Calculated properties

B20 chromium monogermanide (P213), uniaxial strain ε = +1.5% along [111]; N12; electronic density of states near the Fermi level (within about 0.2 eV) 1.060 states/eV per atom; spin polarisation in the vicinity of the Fermi level 27.42 %; largest local magnetic moment (spin contribution) 0.786 Bohr magnetons
orthorhombic ordered Nb0.5Ta0.5 (Cmmm), in the NbMo lattice; mBEEF; electronic density of states near the Fermi level (within about 0.2 eV) 1.280 states/eV per atom; average Fermi velocity 5.887 10⁵ m/s